Computed values

amorphous In₂O₃ (a-In₂O₃), In atom (bonded to 6 O; 2.79 Å from the defect) at interstitial H (charge +1; as a hydroxyl; nearest metals In at 2.6 Å, In at 2.7 Å, In at 2.8 Å, In at 2.9 Å and In at 3.1 Å) by LAK on r2SCAN geometries (remark: such values missed their lab check, which had only other elements; a learned potential made the glass) → C_Q (e²qQ/h) of ¹¹⁵In 253 MHz
amorphous In-Ga-Zn-O (In:Ga:Zn = 10:1:1), In atom (bonded to 5 O; 2.64 Å from the defect) at interstitial H (charge +1; as a hydroxyl; nearest metals In at 2.6 Å, In at 2.7 Å, In at 2.8 Å, Ga at 3.0 Å and In at 3.2 Å) by r2SCAN (remark: such values missed their lab check, which had only other elements; a learned potential made the glass) → C_Q (e²qQ/h) of ¹¹⁵In 229 MHz, asymmetry ηQ of the quadrupole coupling tensor 0.70
amorphous In-Ga-Zn-O (In:Ga:Zn = 3:1:1), In atom (bonded to 4 O and 1 H; to 5 O without the defect; 1.87 Å from the defect) at an O vacancy holding two H (charge 0; as two H on metals; the missing O was bonded to 3 In; nearest metals In at 2.0 Å, In at 2.2 Å, In at 2.5 Å, Zn at 2.6 Å and In at 3.6 Å) by r2SCAN (remark: such values missed their lab check, which had only other elements; a learned potential made the glass) → C_Q (e²qQ/h) of ¹¹⁵In 188 MHz, asymmetry ηQ of the quadrupole coupling tensor 0.30
amorphous InGaZnO₄ (a-InGaZnO₄), In atom (bonded to 5 O; 3.05 Å from the defect) at an O vacancy holding two H (charge 0; as two H on metals; the missing O was bonded to 2 Ga and 1 Zn; nearest metals Ga at 1.9 Å, Zn at 2.1 Å, Ga at 2.5 Å, Ga at 3.1 Å and Zn at 3.4 Å) by r2SCAN (remark: such values missed their lab check, which had only other elements; a learned potential made the glass) → C_Q (e²qQ/h) of ¹¹⁵In 134 MHz, asymmetry ηQ of the quadrupole coupling tensor 0.26